Task: estimate the DFT-HSE06 result for CaTaGe(101) (P4/nmm) (3.6 Å film) (remark: doubtful: it includes the strain energy of another functional's geometry).
Answer: surface formation energy 1.64 J/m^2

Task: estimate the DFT-r2SCAN result for CsTlTe(11-20) (P3m1) (9.9 Å film).
Answer: surface formation energy 0.16 J/m^2

Q: What does DFT-HSE06 give for Pd8GaTe2(100) (P-1) (8.1 Å film) (remark: doubtful: it includes the strain energy of another functional's geometry)?
A: The surface formation energy is 0.99 J/m^2.

Task: estimate the SevenNet-l3i5 (machine-learned potential) result for Sc6SiSe5(010) (C2/m) (17.2 Å film).
Answer: surface formation energy 0.65 J/m^2

Task: estimate the DFT-r2SCAN result for CuNiO2(100) (C2/m) (9.7 Å film) (remark: doubtful).
Answer: surface formation energy 0.78 J/m^2

Q: What does DFT-r2SCAN give for the (110) surface of TaNb2Mn3 (P4/mmm) (8.6 Å film)?
A: The surface formation energy is 2.53 J/m^2.

Q: What does DFT-PBEsol give for the (11-20) surface of Ba4CaTe5 (R-3m) (9.6 Å film)?
A: The surface formation energy is 0.54 J/m^2.

Task: estimate the PBEsol+D3(BJ) result for body-centered cubic Sr(111) (5.4 Å film) (remark: doubtful: it includes the strain energy of another functional's geometry).
Answer: surface formation energy 0.50 J/m^2